First-principles data

Cu grain boundary (Σ5, twist, (100)) | r²SCAN | boundary energy: 0.827 J/m² | excess volume: 0.307 Å | specific resistance: 0.159 fΩ m²
Mo Σ9(114) grain boundary (structure 2) | r²SCAN | boundary energy: 2.40 J/m² | excess volume: 0.0746 Å | specific resistance: 0.978 fΩ m²
(11$\bar{2}$3)-plane grain boundary in elemental Ru | r²SCAN | boundary energy: 1.87 J/m² | excess volume: 0.291 Å | specific resistance: 0.654 fΩ m²